compound  system  method  remark  O 1s core-level binding energy (CLBE, from the surface's pre-adsorption vacuum level, aligned to one measured peak) [eV]  EB(O 1s) − EB(substrate O 1s) [eV]
α-cristobalite SiO2(101) with 4.9 single silanols per nm²  surface O atom (bonded to H and Si, and to Al of the adsorbate; donating an H bond to O; 0.1 Å below the adsorbate-free surface's top heavy atom) beside the adsorbed product of the step O-AlMe2* + H → O-AlMe* + CH4 (earlier: AlMe3 monomer binds at O-H and loses Me as CH4), coverage 0.61 per nm²  PBEsol ΔSCF on r²SCAN+rVV10 geometries  its lab check passed, but had no case like this; the product may have lower forms  539.47  1.52